a Si dangling bond (backed by one Ge, one O and one Si) with Sb in place of the Si near the interface of HfO2/SiO2 on Si0.75Ge0.25(001) strained to Si, 0.6 Å into the Si0.75Ge0.25 from interface 1, the upper (001) face of Si0.75Ge0.25 against SiO2 by r2SCAN (remark: one site in one model; not checked against measurements) => passivation reaction energy (negative if exothermic) exchanging atoms with rhombohedral Sb and Si (Fermi level at mid-gap of Si0.75Ge0.25) 0.20 eV
near-interface Si dangling-bond defect in HfO2/Si(001) (three Si neighbors) after substitution of Sb for the undercoordinated atom, 0.7 Å into the Si from interface 2, the lower (001) face of Si against HfO2 by HSE06 (remark: one site in one model; not checked against measurements) => passivation reaction energy (negative if exothermic) exchanging atoms with rhombohedral Sb and Si (Fermi level at mid-gap of Si) -0.82 eV
Si dangling bond (backed by two N and one O) with Sb in place of the Si near the interface of SiO2 on Si3N4, 0.7 Å into the amorphous Si3N4 from interface 2 by HSE06 (remark: one site in one model; not checked against measurements) => passivation reaction energy (negative if exothermic) exchanging atoms with rhombohedral Sb and Si (Fermi level at mid-gap of amorphous Si3N4) 1.12 eV
Si dangling bond (backed by two N and one O) with Sb in place of the Si near the interface of Si4O5N2 on Si(001), 1.9 Å into the amorphous Si4O5N2 from interface 1 by r2SCAN (remark: one site in one model; not checked against measurements) => passivation reaction energy (negative if exothermic) exchanging atoms with rhombohedral Sb and Si (Fermi level at mid-gap of Si) 1.48 eV